Simulation summary

Calculations on Ca4As2S in Fd-3m with HSE06 hybrid DFT yield a theoretical E_g of 1.48 eV.

With HSE06 hybrid DFT, we obtain for Al72O71N24Se in Cm a theoretical E_g of 4.43 eV.

With HSE06 with spin-orbit coupling, we obtain for Bi4As2S3 in P-3m1 a theoretical E_g of 0.08 eV.

Calculations on AgTe in Pnma with HSE06 hybrid DFT yield a theoretical E_g of 0.84 eV. In the lab, it shows a band gap of 0.73 eV (orthorhombic).

With r²SCANh, we obtain for Ga16Ge7SiS8 in I-4 a theoretical E_g of 1.79 eV.

Calculations on CoAlO3 in P21/m with r²SCAN+U+rVV10 yield a theoretical E_g of 2.49 eV.

With DD-r²SCANH with spin-orbit coupling, we obtain for Ag3SbS4 in Pmn21 a theoretical E_g of 1.26 eV.

With PBE0, we obtain for Ba3La8PtF32 in P1 a theoretical E_g of 5.01 eV.